First-principles data

r²SCAN+U and HSE06 predicts that FeO5PZn [#9] has a highest LO frequency of the IR-active modes of 1144 cm-1.
r²SCAN and r²SCAN+rVV10 gives InScSe2 [#166] a highest LO frequency of the IR-active modes of 296 cm-1.
r²SCAN+U and HSE06 gives CsTiF4 [P4/nmm] a highest LO frequency of the IR-active modes of 676 cm-1.
r2SCAN gives Al2CaP4Sr2 [#12] a highest LO frequency of the IR-active modes of 477 cm-1.
r²SCAN and r²SCAN+rVV10 predicts that magnesium indium selenide (MgIn2Se4) [#166] has a highest LO frequency of the IR-active modes of 291 cm-1.
r²SCAN and HSE06 gives F5PdSr [#15] a highest LO frequency of the IR-active modes of 655 cm-1.
r²SCAN and HSE06 gives F6LiOs [#148] a highest LO frequency of the IR-active modes of 700 cm-1.
r²SCAN+U and HSE06 predicts that Ca2MoO6Ta [#12] has a highest LO frequency of the IR-active modes of 766 cm-1.
r2SCAN predicts that AgTaWO6 [R3] has a highest LO frequency of the IR-active modes of 998 cm-1.
r2SCAN predicts that BiInNi2Zr2 [#122] has a highest LO frequency of the IR-active modes of 244 cm-1.
r2SCAN gives neodymium metaphosphate (NdP3O9) [#20] a highest LO frequency of the IR-active modes of 1365 cm-1.
r2SCAN predicts that inverse spinel zinc orthostannate [#74] has a highest LO frequency of the IR-active modes of 667 cm-1.
r2SCAN gives Ba3SrSi8O8N8 [P1] a highest LO frequency of the IR-active modes of 1088 cm-1.
r2SCAN gives Mg2S4SeZn3 [#119] a highest LO frequency of the IR-active modes of 406 cm-1.
r²SCAN and r²SCAN+rVV10 predicts that chalcopyrite CdSb2Si has a highest LO frequency of the IR-active modes of 341 cm-1.
r2SCAN predicts that N8O6P6Sr3 [#147] has a highest LO frequency of the IR-active modes of 1273 cm-1.
r²SCAN and r²SCAN+rVV10 gives PSbSnZn [#9] a highest LO frequency of the IR-active modes of 343 cm-1.
r2SCAN predicts that Al2CaGe2O8 [#147] has a highest LO frequency of the IR-active modes of 1152 cm-1.
r²SCAN+rVV10 and HSE06 predicts that MnP2Rb2S6 [#14] has a highest LO frequency of the IR-active modes of 643 cm-1.
r²SCAN and HSE06 predicts that CuO7Y4 [#12] has a highest LO frequency of the IR-active modes of 684 cm-1.
r²SCAN+U and HSE06 gives Cl4CoLi2 [#10] a highest LO frequency of the IR-active modes of 364 cm-1.
r2SCAN gives scandium tantalate (ScTaO4) [#14] a highest LO frequency of the IR-active modes of 785 cm-1.
r²SCAN and PBEsol+U predicts that CrVS3 [P21/m] has a highest LO frequency of the IR-active modes of 421 cm-1.
r2SCAN predicts that Ag2S6Sc2Ti [#162] has a highest LO frequency of the IR-active modes of 384 cm-1.